DFT results

Q: What does PBEsol give for Ru2Co5Ni (space group P4/mmm) (on the lattice of Fe2Co5Ni)?
A: The mean distance to the nearest neighbour is 2.428 Å and the mean distance from the Ru site to its 12 nearest neighbours is 2.497 Å.

Task: estimate the PBE result for a sheet of LaZrBr2 (+1.2% biaxial strain in its plane).
Answer: mean distance to the nearest neighbour 2.939 Å, height between the outermost atoms 6.623 Å, shortest distance from Br to its first shell of neighbours 2.828 Å and longest distance from Br to its first shell of neighbours 3.051 Å

Task: estimate the PBE result for tetragonal CsRbSnBr2Cl4 (space group #119) (+4.5% shear strain between [100] and [001]).
Answer: mean distance to the nearest neighbour 2.795 Å, shortest distance from Cl to its first shell of neighbours 2.484 Å and longest distance from Cl to its first shell of neighbours 2.485 Å

Q: What does PBE give for orthorhombic WPdSi (space group #62) (+2% biaxial strain in the (001) plane, other dimensions held)?
A: The mean distance to the nearest neighbour is 2.452 Å, the shortest distance from W to its first shell of neighbours is 2.618 Å and the longest distance from W to its first shell of neighbours is 3.353 Å.

Task: estimate the PBEsol result for rhombohedral HfZrC2 (space group #166) (+2.4% biaxial strain in the (11-20) plane, other dimensions held).
Answer: mean distance to the nearest neighbour 2.341 Å, shortest distance from Zr to its first shell of neighbours 2.360 Å and longest distance from Zr to its first shell of neighbours 2.387 Å

Q: What does PBE give for orthorhombic PbSnSSe (space group #25) (+3.6% shear strain between [100] and [010])?
A: The mean distance to the nearest neighbour is 2.901 Å, the shortest distance from Sn to its first shell of neighbours is 2.894 Å and the longest distance from Sn to its first shell of neighbours is 3.162 Å.

Task: estimate the PBEsol result for orthorhombic SrRuPt (space group #74) (on the lattice of SrFePt).
Answer: mean distance to the nearest neighbour 2.789 Å and mean distance from the Ru site to its 6 nearest neighbours 2.660 Å

Q: What does r²SCAN give for a sheet of ZnGeBr6 (on the lattice of CdGeBr6)?
A: The mean distance to the nearest neighbour is 2.534 Å, the height between the outermost atoms is 2.883 Å and the mean distance from the Zn site to its 6 nearest neighbours is 2.655 Å.